At the linear response in r2SCAN level, Sc2SiSe (No. 63) shows an electron-phonon coupling strength from r²SCAN with any correction for spin-orbit interaction of 0.26. At the linear response in r2SCAN level, Cu7Ni (No. 225) shows an electron-phonon coupling strength from r²SCAN with any correction for spin-orbit interaction of 0.09. According to linear response in r2SCAN, Ni5Si3 (No. 193) has an electron-phonon coupling strength from r²SCAN with any correction for spin-orbit interaction of 0.31. At the linear response in r2SCAN level, Rh5Sc4Ca (No. 123) shows an electron-phonon coupling strength from r²SCAN with any correction for spin-orbit interaction of 0.08. According to linear response in r2SCAN, Ni2Si (No. 139) has an electron-phonon coupling strength from r²SCAN with any correction for spin-orbit interaction of 0.20. At the linear response in r2SCAN level, Ni2SrSi2N (No. 139) shows an electron-phonon coupling strength from r²SCAN with any correction for spin-orbit interaction of 0.21. At the linear response in r2SCAN level, Zn3Mo (No. 139) (spin-orbit: if heavy) shows an electron-phonon coupling strength from r²SCAN with any correction for spin-orbit interaction of 0.44. According to linear response in r2SCAN, GaZr (No. 141) has an electron-phonon coupling strength from r²SCAN with any correction for spin-orbit interaction of 0.26. At the linear response in r2SCAN level, CsCl-type RhMg (No. 221) shows an electron-phonon coupling strength from r²SCAN with any correction for spin-orbit interaction of 0.18. At the linear response in r2SCAN level, In5Rh3Y2 (No. 36) shows an electron-phonon coupling strength from r²SCAN with any correction for spin-orbit interaction of 0.52. According to linear response in r2SCAN, BeSc2Si3 (No. 69) has an electron-phonon coupling strength from r²SCAN with any correction for spin-orbit interaction of 0.14. According to linear response in r2SCAN, Pd2Ge (No. 139) has an electron-phonon coupling strength from r²SCAN with any correction for spin-orbit interaction of 0.27.